First-principles data

formula	case	theory	remark	smallest bonded Ir–Ir distance [Å]	length of the longest iridium–iridium bond [Å]	bond length between surface Ir and adsorbate Co [Å]
clean Ir(111)	surface Ir atom (bonded to 9 Ir, and to Co of the adsorbate; level with the adsorbate-free surface's top heavy atom; one of 3 alike) beside reacted CoCp(CO)2 (split into C5H5Co (on Ir) and 2 × CO (on Ir)), coverage 0.98 per nm²	r2SCAN+rVV10	other products may be lower	2.64	2.82	2.44